Computed values

Si(110), with one H on each top Si atom, etch step (*Si)(*SiH)SiF2 + H2O(g) → (*Si)SiF2(OH) + *SiH2 (H2O breaking the Si-Si chain bond; once the site has reacted with 1 HF), 1.25 nm² cell; transition-state theory on ωB97M-V//r2SCAN+rVV10 (remark: r2SCAN+rVV10 missed its lab check on barriers); log10 of the rate per empty site in s⁻¹ for gas-phase reactant at 1 Torr crossing the barrier at 25 °C -18.2; log10 of the rate per empty site in s⁻¹ for gas-phase reactant at 1 Torr crossing the barrier at 250 °C -9.6; log10 of the rate per empty site in s⁻¹ for gas-phase reactant at 1 Torr crossing the barrier at 600 °C -4.9; common logarithm of the elementary-step rate constant in s⁻¹ at 25 °C, referenced to the adsorbed state -12.1; common logarithm of the elementary-step rate constant in s⁻¹ at 250 °C, referenced to the adsorbed state -2.4
2×1-reconstructed Si(001), otherwise H-terminated, reaction SiH2Cl2(g) → SiH2Cl* + Cl* (dissociative adsorption; SiH2Cl goes to the Ge atom and Cl to the Si atom) at the two atoms of one dimer (bare Si and bare Ge), 2.36 nm² supercell; transition-state theory on RPBE//r2SCAN+rVV10 (remark: r2SCAN+rVV10 missed its lab check on barriers); base-10 logarithm of the per-site rate (s⁻¹, per free site) of barrier crossing from the gas at 1 Torr and 400 °C -1.8; base-10 logarithm of the per-site rate (s⁻¹, per free site) of barrier crossing from the gas at 1 Torr and 600 °C -1.1; base-10 logarithm of the per-site rate (s⁻¹, per free site) of barrier crossing from the gas at 1 Torr and 800 °C -0.6; base-10 logarithm of the per-site rate (s⁻¹, per free site) of barrier crossing from the gas at 1 Torr and 1000 °C -0.2